Computed values

trigonal CoNi2 (P-3m1), (0001) slab, d_slab = 12.0 Å
functional: vdW-DF
remark: doubtful: it includes the strain energy of another functional's geometry
surface energy: 1.87 J/m²

SnGeO4 (P21/c), (001) surface, 9.8 Å film
functional: RPBE
electron affinity: 6.41 eV

orthorhombic ordered In0.5Ga0.5P (Pmn2_1)
functional: PBE+D3(BJ)
volume: 22.9 Å³ per atom

monoclinic LaYTaNbO8 (P2)
functional: MACE-MPA-0 (machine-learned potential)
volume: 13.4 Å³ per atom

InP (indium phosphide), slab model of the (10-10) surface, ~10 Å thick, outermost P replaced by Sb
functional: DFT (PBE)
work function: 4.76 eV

hexagonal WN (tungsten mononitride) (P6_3mc), (10-10) slab, d_slab = 10.1 Å
functional: DFT (PBE)
mean distance to the nearest neighbour: 1.998 Å
distance between the film's outermost nuclei: 8.773 Å
shortest distance between two atoms: 1.963 Å

cubic boron phosphide, (110) slab, d_slab = 8.0 Å
functional: SCAN
electron affinity: 5.10 eV

tetragonal V2Al5 (P4/mbm)
functional: DFT (PBE)
density of states within about 0.4 eV of the Fermi level: 0.596 states/eV per atom

monoclinic Ca2Mg4AsN3 (Cm)
functional: PET-MAD-S 1.6 (machine-learned potential)
energy of formation: -0.89 eV per atom

rhombohedral Bi2TeI (R-3m), lead on the bismuth site (PbBi) (6-fold site), ε_biaxial = -1.6%, strain plane (0001) in the ordered-cell basis, Pb doping level 25%
functional: LDA (VWN)
calculated gap between filled and empty levels: 0.000 eV

trigonal MgCdZn4O6 (P3m1), neutral vacancy on the zinc sublattice (VZn) (site 3 of 4), pure-element reservoirs, 36-atom supercell
functional: MACE-MPA-0 (machine-learned potential)
defect formation energy: 4.29 eV

TaNbC2 (P4/mmm), (110) surface, 6.6 Å film
functional: DFT-LDA
mean distance to the nearest neighbour: 2.141 Å
distance between the film's outermost nuclei: 4.585 Å
shortest distance between two atoms: 2.063 Å